Calculated properties

formula & system & method & remark & result \\
\hline
gas-phase reaction Zn(OEt)2 + HF → ZnF(OEt) + EtOH & - & PBE0-D3(BJ) & not checked against measurements & enthalpy change of the reaction at 298 K -31.2 kJ mol⁻¹; ΔS(298 K, 1 bar) for the reaction 31 J/(mol K) \\
the gas-phase reaction Se(NHMe)2 → SeH(NHMe) + HN=CH2 & - & ωB97M-V//PBE0-D3(BJ) & not checked against measurements & enthalpy change of the reaction at 298 K 67.9 kJ mol⁻¹; ΔG_rxn at 298 K and 1 bar 17 kJ mol⁻¹; ΔG_rxn at 500 K and 1 bar -18 kJ mol⁻¹; ΔG_rxn at 700 K and 1 bar -52 kJ mol⁻¹ \\
gas-phase reaction Si(CH3)3(NHSi(CH3)3) + Si(OH)2(OSiH3)2 → Si(CH3)3(OSi(OH)(OSiH3)2) + Si(CH3)3(NH2) & second reactant: a molecular model of a geminal silanol; surface modeled: silica & ωB97M-V//ωB97X-D3(BJ) & not checked against measurements & ΔH of reaction at 298 K -59.1 kJ mol⁻¹; reaction Gibbs free energy (T = 100 °C, p = 1 bar) -61.4 kJ mol⁻¹; reaction Gibbs free energy (T = 200 °C, p = 1 bar) -61.5 kJ mol⁻¹; reaction Gibbs free energy (T = 300 °C, p = 1 bar) -61.5 kJ mol⁻¹; reaction Gibbs free energy (T = 400 °C, p = 1 bar) -61.4 kJ mol⁻¹ \\
gas-phase reaction Al(CH3CH(CH2)CH3)2Br → Al(CH3CH(CH2)CH3)Br + CH3CH(CH2)CH3 & - & RPBE//PBE0-D3(BJ) & not checked against measurements & molar reaction enthalpy at 298 K 267.7 kJ mol⁻¹ \\
the gas-phase reaction WMe6 + H2O → WMe5(OH) + CH4 & - & PBE0-D3(BJ) & not checked against measurements & enthalpy change of the reaction at 298 K -132.3 kJ mol⁻¹; ΔS(298 K, 1 bar) for the reaction -3 J/(mol K) \\
gas-phase reaction GaH2(vinyl) → GaH3 + C2H2 & - & PBE0-D3(BJ) & not checked against measurements & enthalpy change of the reaction at 298 K 191.5 kJ mol⁻¹; ΔS(298 K, 1 bar) for the reaction 121 J/(mol K) \\
gas-phase reaction ZrCp2Et2 → ZrCp2HEt + C2H4 & - & CCSD(T)//PBE0-D3(BJ) & not checked against measurements & enthalpy change of the reaction at 298 K 93.7 kJ mol⁻¹ \\
gas-phase reaction Rh(hfac)(CO)2 → Rh(CO)2 + hfac & hfac: hexafluoroacetylacetonate & r2SCAN-D4//PBE0-D3(BJ) & not checked against measurements & molar reaction enthalpy at 298 K 435.8 kJ mol⁻¹ \\
insertion channel of the gas-phase SiF2 + NbF5 reaction leading to Nb(SiF3)F4 & - & PBE0-D3(BJ)//ωB97X-D3(BJ) & the same calculation in ωB97M-V missed its lab check on transition metals' reaction enthalpies & ΔH of reaction at 298 K -120.8 kJ mol⁻¹ \\
gas-phase reaction SiCl3(NHEt) → SiHCl3 + HN=CHMe & - & r2SCAN-D4//PBE0-D3(BJ) & not checked against measurements & enthalpy change of the reaction at 298 K 165.9 kJ mol⁻¹ \\
gas-phase reaction Ge(OtBu)4 → Ge(OH)(OtBu)3 + Me2C=CH2 & - & ωB97M-V//PBE0-D3(BJ) & not checked against measurements & enthalpy change of the reaction at 298 K 69.4 kJ mol⁻¹; ΔG_rxn at 298 K and 1 bar 6 kJ mol⁻¹; ΔG_rxn at 500 K and 1 bar -39 kJ mol⁻¹; ΔG_rxn at 700 K and 1 bar -84 kJ mol⁻¹ \\
gas-phase reaction InCl3 + NH3 → InCl2(NH2) + HCl & - & r2SCAN-D4//PBE0-D3(BJ) & not checked against measurements & enthalpy change of the reaction at 298 K 89.0 kJ mol⁻¹ \\
the gas-phase reaction SiMe(OMe)3 + NH3 → Si(NH2)(OMe)3 + CH4 & - & CCSD(T)//PBE0-D3(BJ) & - & enthalpy change of the reaction at 298 K -66.6 kJ mol⁻¹ \\
gas-phase reaction TaH3Cp2 → TaH3Cp + Cp & - & ωB97M(2)//PBE0-D3(BJ) & not checked against measurements; far from the other functionals & molar reaction enthalpy at 298 K 500.1 kJ mol⁻¹ \\
gas-phase reaction Pb(OMe)4 → PbH(OMe)3 + HCHO & - & r2SCAN-D4//PBE0-D3(BJ) & not checked against measurements & enthalpy change of the reaction at 298 K 68.3 kJ mol⁻¹ \\
gas-phase reaction B(NEt2)3 + H2O → B(NEt2)2(OH) + HNEt2 & - & ωB97M(2)//PBE0-D3(BJ) & not checked against measurements & enthalpy change of the reaction at 298 K -30.1 kJ mol⁻¹ \\
homogeneous gas reaction in which TiBr4 and AlH3 swap ligands to yield TiHBr3 and AlH2Br & - & PBE0-D3(BJ)//ωB97X-D3(BJ) & not checked against measurements & ΔH of reaction at 298 K 15.8 kJ mol⁻¹ \\
the gas-phase ligand exchange TaBr5 + Al(CH3)3 → Ta(CH3)Br4 + Al(CH3)2Br & - & PW6B95-D3(BJ)//ωB97X-D3(BJ) & not checked against measurements & ΔH of reaction at 298 K -37.3 kJ mol⁻¹ \\
the gas-phase reaction Ti(NMe2)3(NiPr2) → TiH(NMe2)3 + iPrN=CMe2 & - & ωB97M(2)//PBE0-D3(BJ) & not checked against measurements & enthalpy change of the reaction at 298 K 168.7 kJ mol⁻¹ \\
gas-phase reaction Mo(MeCp)(CO)2(NO) + Si(OH)4 → Mo(OSi(OH)3)(CO)2(NO) + MeCpH & second reactant: a molecular model of a silanol, in a model with no Si-H; surface modeled: silica; MeCpH: 1-methylcyclopentadiene & r2SCAN-D4//ωB97X-D3(BJ) & not checked against measurements; the new group bends back onto the metal, which a surface may not allow & ΔH of reaction at 298 K 98.4 kJ mol⁻¹ \\
gas-phase reaction RuCl3 + H2 → RuHCl2 + HCl & - & PBE0-D3(BJ) & not checked against measurements & enthalpy change of the reaction at 298 K 9.3 kJ mol⁻¹; ΔS(298 K, 1 bar) for the reaction 22 J/(mol K) \\
the gas-phase addition MoO2I2 + HI → MoO(OH)I3 & - & r2SCAN-D4//ωB97X-D3(BJ) & not checked against measurements & ΔH of reaction at 298 K 1.6 kJ mol⁻¹ \\
gas-phase reaction CH3NCH2 → CH2NCH2 + H & - & ωB97M(2)//PBE0-D3(BJ) & not checked against measurements & molar reaction enthalpy at 298 K 372.9 kJ mol⁻¹ \\
the gas-phase reaction AlHBr2 → AlBr2 + H & - & RPBE//PBE0-D3(BJ) & not checked against measurements & molar reaction enthalpy at 298 K 311.2 kJ mol⁻¹ \\
the gas-phase oxidative addition RhCl(CO) + N2H4 → Rh(NH2)2Cl(CO) & - & PBE0-D3(BJ)//ωB97X-D3(BJ) & the same calculation in ωB97M-V missed its lab check on transition metals' reaction enthalpies & ΔH of reaction at 298 K -165.1 kJ mol⁻¹ \\
gas-phase conversion of TiCl4 to Ti(SiH3)Cl3 via silylation by Si2H6 with release of SiH3Cl & - & PBE0-D3(BJ)//ωB97X-D3(BJ) & not checked against measurements & ΔH of reaction at 298 K 73.0 kJ mol⁻¹ \\
the gas-phase reaction Pd(iPr-amd)2 + H2O → Pd(OH)(iPr-amd) + HiPr-amd & iPr-amd: N,N'-diisopropylacetamidinato & r2SCAN-D4//PBE0-D3(BJ) & not checked against measurements & enthalpy change of the reaction at 298 K 99.6 kJ mol⁻¹ \\
gas-phase reaction Ru(dmbd)(CO)3 → Ru(dmbd)(CO)2 + CO & dmbd: 2,3-dimethylbutadiene & r2SCAN+rVV10//PBE0-D3(BJ) & the same calculation in ωB97M-V missed its lab check & molar reaction enthalpy at 298 K 189.0 kJ mol⁻¹ \\
gas-phase reaction CH2CHNCH2 → CH2CNCH2 + H & - & ωB97M-V//PBE0-D3(BJ) & not checked against measurements & molar reaction enthalpy at 298 K 398.0 kJ mol⁻¹ \\
the gas-phase reaction Al(acac)I2 → Al(CH3)I2 + CH3C(O)CHCO & acac: acetylacetonate & r2SCAN+rVV10//PBE0-D3(BJ) & not checked against measurements & molar reaction enthalpy at 298 K 359.7 kJ mol⁻¹ \\
the gas-phase reaction Ir(C2H4)2Cp → Ir(C2H4)Cp + C2H4 & - & ωB97M(2)//PBE0-D3(BJ) & not checked against measurements & molar reaction enthalpy at 298 K 217.5 kJ mol⁻¹ \\
gas-phase reaction AsH2(NH2) → AsH + NH3 & - & ωB97M(2)//PBE0-D3(BJ) & not checked against measurements & enthalpy change of the reaction at 298 K 116.1 kJ mol⁻¹ \\